CsI2 [C2/m] by DFT-r2SCAN → avg. 1NN shell distance (I site) 3.089 angstrom
AlSI [C2/m] by r2SCAN+D3(BJ) → avg. 1NN shell distance (I site) 2.468 angstrom
SOI2 [P21/m] by r2SCAN+D3(BJ) → avg. 1NN shell distance (I site) 2.558 angstrom
Mg3PI3 [Pm] by DFT-r2SCAN → avg. 1NN shell distance (I site) 2.861 angstrom
K2InI5 [C2] by DFT-HSE06 → avg. 1NN shell distance (I site) 2.864 angstrom
CsPdI3 [C2/m] by DFT-HSE06 → avg. 1NN shell distance (I site) 2.610 angstrom